Computed values

NaPb<sub>3</sub>Ta<sub>2</sub>O<sub>9</sub> (P-3m1, No. 164); LDA (remark: doubtful: it includes the strain energy of another functional's geometry); enthalpy of formation -2.25 eV/atom
In<sub>5</sub>AlP<sub>5</sub>Sb (P3m1, No. 156); vdW-DF2; enthalpy of formation -0.25 eV/atom
Cu<sub>3</sub>ClI<sub>2</sub> (Imm2, No. 44); PET-MAD-S 1.6 (machine-learned potential); enthalpy of formation -0.38 eV/atom
Fe<sub>2</sub>Co<sub>4</sub>AlGe (P4/nmm, No. 129); PBEsol; enthalpy of formation -0.28 eV/atom
Li<sub>2</sub>TlGaSe<sub>4</sub> (Aem2, No. 39); OFR2 (remark: doubtful: it includes the strain energy of another functional's geometry); enthalpy of formation -0.78 eV/atom
SrSc<sub>2</sub>O<sub>4</sub> (Ama2, No. 40); SCAN (remark: doubtful: it includes the strain energy of another functional's geometry); enthalpy of formation -3.47 eV/atom
Sn<sub>3</sub>Ge<sub>7</sub> (I-4m2, No. 119); OFR2 (remark: doubtful: it includes the strain energy of another functional's geometry); enthalpy of formation 0.06 eV/atom
KScNb<sub>2</sub>O<sub>6</sub> (I-42m, No. 121); MACE-MPA-0 (machine-learned potential); enthalpy of formation -2.64 eV/atom
CsInTlBi (R3m, No. 160); r²SCAN; enthalpy of formation -0.22 eV/atom
C<sub>7</sub>H<sub>4</sub>BrNO (P2<sub>1</sub>, No. 4); rVV10; enthalpy of formation -0.06 eV/atom
Pr<sub>2</sub>ZnSi (P4/mmm, No. 123); r²SCAN (remark: doubtful: the reference from which the result counts may be unsound); enthalpy of formation -0.62 eV/atom
Au2CdZn (P4/mmm), started as P4/mmm; PET-OMat-S (machine-learned potential); enthalpy of formation -0.21 eV/atom
Sr<sub>3</sub>Ga<sub>3</sub>Ge<sub>2</sub>TaO<sub>14</sub> (P321, No. 150); TM (remark: doubtful: it includes the strain energy of another functional's geometry); enthalpy of formation -2.45 eV/atom
Ba8Cu3Au3Zn2 (Fmm2), Fmm2 order with 100% unlike pairs; HSE06 (remark: doubtful: it includes the strain energy of another functional's geometry); enthalpy of formation -0.31 eV/atom
Zr3Pt2S7Se3 (P3m1); rev-vdW-DF2; enthalpy of formation -1.14 eV/atom
WCoFe6 (Fmmm); PBEsol (remark: doubtful); enthalpy of formation 0.07 eV/atom
SrLa<sub>2</sub>Cu<sub>3</sub>Ag<sub>3</sub> (P-62m, No. 189); HSE06 (remark: doubtful: it includes the strain energy of another functional's geometry); enthalpy of formation -0.19 eV/atom
Li<sub>2</sub>MgCdSb<sub>2</sub> (P-4m2, No. 115); LDA; enthalpy of formation -0.47 eV/atom
Ge<sub>2</sub>Zn<sub>2</sub>STe<sub>3</sub> (P4/mmm, No. 123); PBEsol; enthalpy of formation -0.15 eV/atom
GaSb<sub>2</sub>Se (C2/m, No. 12), initial structure: P-1; r²SCAN (remark: doubtful: it relaxed to a cell whose proportions differ from the given one's by over 8%); enthalpy of formation -0.26 eV/atom
Bi2Sb2Te3 (R-3m); rVV10; enthalpy of formation -0.09 eV/atom
TiNbV<sub>2</sub>N<sub>4</sub> (P4/mmm, No. 123); RPA@PBEsol (remark: doubtful: it includes the strain energy of another functional's geometry); enthalpy of formation -1.18 eV/atom
NiAg<sub>2</sub>Mn<sub>2</sub>O<sub>6</sub> (R3, No. 146); r²SCAN+rVV10 (remark: doubtful: it includes the strain energy of another functional's geometry); enthalpy of formation -1.42 eV/atom
Y2ZnSb4 (P-4m2); SCAN (remark: doubtful: it includes the strain energy of another functional's geometry); enthalpy of formation -0.76 eV/atom